PbTiO3 with the perovskite structure ((110) film at +2% biaxial strain, space group P1, pseudocubic axes a ≤ b, single domain at 0 K and fixed strain) was studied in LDA (remark: the same calculation in r2SCAN+rVV10 missed its lab check; the cell is polar, so this may be a frozen ferroelectric's response; one mode may be slightly unstable), where its smallest eigenvalue of the static dielectric tensor equals 30.2, its intermediate principal value of the static permittivity tensor equals 164 and its largest principal static dielectric constant equals 498.